First-principles data

Task: estimate the r2SCAN + Landauer transport result for NiAl (CsCl-type) Σ7(321)[-111] STGB with Cl substituted for Al (1.09 solute atoms per nm²) (remark: this method missed its lab check on pure metals' clean boundaries; may not be converged).
Answer: change in specific resistance relative to the clean grain boundary 0.136 fΩ m², specific resistance 0.875 fΩ m², electron reflection coefficient R (mean) 47.7 % and Landauer conductance per unit cross-sectional area 0.5455 ×10¹⁵ S/m²

Task: estimate the PBEsol + Landauer transport result for S-for-Si substitution at the (131) twin boundary of C54-TiSi2 (1.37 solute atoms per nm², with a the shortest axis and c the longest) (remark: the same calculation in r2SCAN missed its lab check on pure metals' clean boundaries; may not be converged).
Answer: change in specific resistance relative to the clean grain boundary 0.2 fΩ m², specific resistance 2.12 fΩ m², electron reflection coefficient R (mean) 56.9 % and Landauer conductance per unit cross-sectional area 0.2684 ×10¹⁵ S/m²

Task: estimate the LAK + Landauer transport result for Cu at the Σ5 (210)[001] symmetric tilt grain boundary in fcc Al (interstitial, 2.8 solute atoms per nm²) (remark: the same calculation in r2SCAN missed its lab check on pure metals' clean boundaries; may not be converged).
Answer: change in specific resistance relative to the clean grain boundary -0.025 fΩ m², specific resistance 0.425 fΩ m², electron reflection coefficient R (mean) 37.0 % and Landauer conductance per unit cross-sectional area 0.8720 ×10¹⁵ S/m²

Task: estimate the r2SCAN + Landauer transport result for Ru at the Σ3 (112)[1-10] symmetric tilt grain boundary in fcc Cu (substituting for Cu, 1.6 solute atoms per nm²) (remark: this method missed its lab check on pure metals' clean boundaries; may not be converged).
Answer: change in specific resistance relative to the clean grain boundary 0.211 fΩ m², specific resistance 0.316 fΩ m², electron reflection coefficient R (mean) 26.3 % and Landauer conductance per unit cross-sectional area 0.8306 ×10¹⁵ S/m²

Q: What does LAK + Landauer transport give for substitutional P on the Al site of the Σ9(221)[1-10] symmetric tilt grain boundary in CsCl-type RuAl (1.25 solute atoms per nm²) (remark: the same calculation in r2SCAN missed its lab check on pure metals' clean boundaries; may not be converged)?
A: The change in specific resistance relative to the clean grain boundary is -0.014 fΩ m², the specific resistance is 0.887 fΩ m², the electron reflection coefficient R (mean) is 55.0 % and the Landauer conductance per unit cross-sectional area is 0.6199 ×10¹⁵ S/m².

Task: estimate the PBEsol + Landauer transport result for interstitial O at the asymmetric 33.6° grain boundary (-2 -13 5)/(-3 -3 2) (Σ33) in bcc Mo (site ranked 86 of 90 from the most stable by a learned potential, 0.72 solute atoms per nm²) (remark: the same calculation in r2SCAN missed its lab check on pure metals' clean boundaries).
Answer: change in specific resistance relative to the clean grain boundary 0.098 fΩ m², specific resistance 0.911 fΩ m², mean electron reflection probability for incidence from the (-2 -13 5) grain 53.7 %, mean electron reflection probability for incidence from the (-3 -3 2) grain 53.0 % and Landauer conductance per unit cross-sectional area 0.5854 ×10¹⁵ S/m²

Task: estimate the PBEsol + Landauer transport result for Ta at the Σ11 STGB (boundary plane (113), tilt axis [1-10]) in fcc Rh (substituting for Rh, 2.78 solute atoms per nm²) (remark: the same calculation in r2SCAN missed its lab check on pure metals' clean boundaries; the solute hardly binds there; the solute's site lies off the boundary plane; may not be converged).
Answer: change in specific resistance relative to the clean grain boundary 0.11 fΩ m², specific resistance 0.311 fΩ m², electron reflection coefficient R (mean) 42.1 % and Landauer conductance per unit cross-sectional area 1.356 ×10¹⁵ S/m²

Task: estimate the r2SCAN + Landauer transport result for Si at the (11-23)[1-100] symmetric tilt boundary in hexagonal close-packed Ru (substituting for Ru, 3.63 solute atoms per nm²) (remark: this method missed its lab check on pure metals' clean boundaries; the solute changed the boundary's structure; may not be converged).
Answer: change in specific resistance relative to the clean grain boundary 0.169 fΩ m², specific resistance 0.819 fΩ m², electron reflection coefficient R (mean) 58.8 % and Landauer conductance per unit cross-sectional area 0.7178 ×10¹⁵ S/m²

Task: estimate the PBEsol + Landauer transport result for P replacing Ni at a (101) twin boundary in NiSi (MnP-type) (1.98 solute atoms per nm²) (remark: the same calculation in r2SCAN missed its lab check on pure metals' clean boundaries; a lower structure may exist; may not be converged).
Answer: change in specific resistance relative to the clean grain boundary -0.21 fΩ m², specific resistance 1.39 fΩ m², electron reflection coefficient R (mean) 46.9 % and Landauer conductance per unit cross-sectional area 0.3365 ×10¹⁵ S/m²

Task: estimate the PBEsol + Landauer transport result for substitutional Mg on Si sites at the Σ11 (113)[1-10] STGB in fluorite CoSi2 (2.13 solute atoms per nm²) (remark: the same calculation in r2SCAN missed its lab check on pure metals' clean boundaries; may not be converged).
Answer: change in specific resistance relative to the clean grain boundary -0.46 fΩ m², specific resistance 1.41 fΩ m², electron reflection coefficient R (mean) 53.4 % and Landauer conductance per unit cross-sectional area 0.3774 ×10¹⁵ S/m²

Q: What does PBEsol + Landauer transport give for Si substituting for Sc at the Σ5 (310)[001] symmetric tilt grain boundary in L12 Al3Sc (0.95 solute atoms per nm²) (remark: the same calculation in r2SCAN missed its lab check on pure metals' clean boundaries; may not be converged)?
A: The change in specific resistance relative to the clean grain boundary is 0.080 fΩ m², the specific resistance is 1.84 fΩ m², the electron reflection coefficient R (mean) is 51.7 % and the Landauer conductance per unit cross-sectional area is 0.2810 ×10¹⁵ S/m².

Q: What does LAK + Landauer transport give for fcc Ir asymmetric Σ75 grain boundary (3 -4 0)/(2 -11 10) (52.2°) with interstitial C (site ranked 2 of 160 from the most stable by a learned potential, 0.9 solute atoms per nm²) (remark: the same calculation in r2SCAN missed its lab check on pure metals' clean boundaries)?
A: The change in specific resistance relative to the clean grain boundary is 0.018 fΩ m², the specific resistance is 0.634 fΩ m², the mean electron reflection probability for incidence from the (3 -4 0) grain is 56.1 %, the mean electron reflection probability for incidence from the (2 -11 10) grain is 55.4 % and the Landauer conductance per unit cross-sectional area is 0.8801 ×10¹⁵ S/m².

Q: What does r2SCAN + Landauer transport give for θ-CuAl2 symmetric tilt grain boundary (101)[010] with substitutional Mo on Al sites (4.34 solute atoms per nm²) (remark: this method missed its lab check on pure metals' clean boundaries; a lower structure of the clean boundary exists; the solute changed the boundary's structure; may not be converged)?
A: The change in specific resistance relative to the clean grain boundary is 1.17 fΩ m², the specific resistance is 1.84 fΩ m², the electron reflection coefficient R (mean) is 64.2 % and the Landauer conductance per unit cross-sectional area is 0.3495 ×10¹⁵ S/m².